Calculated properties

When Sc8IrAl2 [Immm] is calculated with r2SCAN meta-GGA, the m(Ir) is -0.05 μ_B and the m(Al) is -0.05 μ_B. When KLi6UO6 [R-3m] is calculated with r²SCAN+U, the m(U) is 0.91 μ_B. When rhombohedral Cr2ScGeS6 [R3, no. 146] is calculated with r2SCAN meta-GGA, the m(Ge) is -0.10 μ_B. We ran r2SCAN meta-GGA on tetragonal BiZn2La5 [I4/mcm, no. 140] and found that its m(Zn) is 0.06 μ_B. When VCoNiZn [P4mm] is calculated with r2SCAN meta-GGA, the m(V) is 0.48 μ_B, the m(Co) is 1.32 μ_B and the m(Ni) is 0.39 μ_B. We ran r²SCAN+U on monoclinic VInCdF6 [C2, no. 5] and found that its m(V) is 1.55 μ_B. As measured, FeSn2 (tetragonal, I4/mcm) has an ordered moment of 1.6 μB (for Fe, neutron diffraction). When orthorhombic iron distannide [Fddd, no. 70] is calculated with r2SCAN meta-GGA, the m(Fe) is 2.66 μ_B. We ran r²SCAN+U on monoclinic PuAgF5 [C2/c, no. 15] and found that its m(Pu) is 3.49 μ_B. We ran r²SCAN+U on monoclinic CoLaAsO6 [C2, no. 5] and found that its m(Co) is 0.91 μ_B. We ran r²SCAN+U on trigonal OsPaCrO6 [P-31c, no. 163] and found that its m(Cr) is 2.38 μ_B, its m(Os) is -0.96 μ_B and its m(O) is -0.06 μ_B. We ran r2SCAN meta-GGA on V10Co [C2/m] and found that its m(Co) is -0.83 μ_B. When rhombohedral MoAgBr6 [R-3, no. 148] is calculated with r²SCAN+U+rVV10, the m(Ag) is -0.24 μ_B, the m(Mo) is 1.90 μ_B and the m(Br) is -0.16 μ_B. We ran r²SCAN+U on rhombohedral KUB2O6 [R-3, no. 148] and found that its m(U) is 0.91 μ_B. When Na3Np2VSe6 [C2/m] is calculated with r2SCAN meta-GGA, the m(Np) is 3.52 μ_B and the m(V) is 2.42 μ_B. We ran r²SCAN+U+rVV10 on trigonal Mn2PbKBr8 [P-3, no. 147] and found that its m(Pb) is -0.09 μ_B and its m(Mn) is 4.31 μ_B. When MoNi14Rh [Amm2] is calculated with r2SCAN meta-GGA, the m(Mo) is -0.07 μ_B and the m(Rh) is 0.33 μ_B. We ran r2SCAN meta-GGA on Co3Ir [Pmmm] and found that its m(Ir) is 0.85 μ_B. We ran r²SCAN+U on monoclinic MnBi25O40 [C2, no. 5] and found that its m(Mn) is 1.56 μ_B. We ran r2SCAN meta-GGA on orthorhombic CuY2As [Amm2, no. 38] and found that its m(Cu) is 0.04 μ_B. When LaAlNpO6 [P-31c] is calculated with r²SCAN+U, the m(Np) is 1.06 μ_B and the m(O) is -0.05 μ_B. When Ni4RhPt [P4/mmm] is calculated with r2SCAN meta-GGA, the m(Rh) is 0.86 μ_B and the m(Pt) is 0.29 μ_B. We ran r2SCAN meta-GGA on tetragonal Rh5NiV2 [I4/mmm, no. 139] and found that its m(V) is -0.18 μ_B and its m(Ni) is 0.52 μ_B. When tetragonal WCe4O10 [I4/m, no. 87] is calculated with r²SCAN+U, the m(Ce) is 0.04 μ_B and the m(W) is 1.14 μ_B. When MnPaBr6 [R-3] is calculated with r²SCAN+U+rVV10, the m(Mn) is 4.55 μ_B and the m(Pa) is 1.01 μ_B. When Cs4(O2)6Br [Im-3] is calculated with r2SCAN meta-GGA, the m(O) is 0.16 μ_B. We ran r2SCAN meta-GGA on tetragonal GaRu3V2 [P4/mmm, no. 123] and found that its m(V) is 0.42 μ_B. When monoclinic Mo2OCl8 [C2/m, no. 12] is calculated with r²SCAN+U+rVV10, the m(Mo) is 0.60 μ_B and the m(O) is -0.25 μ_B. We ran r2SCAN meta-GGA on CrNi6Cu [P4/mmm] and found that its m(Cr) is -2.38 μ_B. When Ba2CaAlGe2 [Ibam] is calculated with r2SCAN meta-GGA, the m(Ba) is 0.09 μ_B, the m(Ca) is 0.04 μ_B and the m(Al) is 0.03 μ_B. We ran r2SCAN meta-GGA on tetragonal Ga3Ni2Co [P4/mmm, no. 123] and found that its m(Co) is 0.93 μ_B and its m(Ni) is 0.12 μ_B. We ran r2SCAN meta-GGA on rhombohedral Al12Mn5Eu2 [R-3m, no. 166] and found that its m(Eu) is 6.79 μ_B. We ran r²SCAN+U on trigonal CrNiRbF6 [P312, no. 149] and found that its m(Ni) is -1.75 μ_B and its m(Cr) is 2.42 μ_B.